crystal, space group, method, energy relative to the ordered Cm structure [meV per atom]
ordered Ga₀.₅Al₀.₅As, "Pmc2₁, #26", PBEsol, 0.585